When α-cristobalite-like CO2 is calculated with LDA, the theoretical bandgap is 6.50 eV.
We ran vdW-DF-cx on Hf2SrBaO6 (#123) ((001) biaxial strain, ε = +0.8%) and found that its theoretical bandgap is 3.52 eV.